Calculated properties

Crystal, Space group, Case, Method, Result
CoAg3Cu2(11-20) surface, "P3m1, trigonal", slab thickness = 6.8 Å, BEEF-vdW, mean density of states in a window of roughly ±0.2 eV centred on EF 0.520 states/eV per atom; maximum atom-resolved spin moment 1.844 μB
BaAu3Ge, -, "slab cut parallel to the (100) plane, ~12 Å thick, indexed on the ordered crystal's axes, outermost Au replaced by Cu", HSE06, mean density of states in a window of roughly ±0.2 eV centred on EF 0.350 states/eV per atom